With HSE12s, we obtain for HgZn$_3$S$_2$Se$_2$ in Pmm2 a compression modulus of 66 GPa.
With HSE06+D3, we obtain for Xe in P6$_3$/mmc a volume per atom of 72.2 Å³ per atom.
With PBEsol, we obtain for Ta$_3$Ti$_4$ in I4/mmm (remark: without LO-TO splitting) a highest optical phonon frequency at Γ of 218 cm^-1.
With HSE06, we obtain for CoMoAs$_2$ in P6$_3$/mmc a computed electronic band gap of 0.00 eV.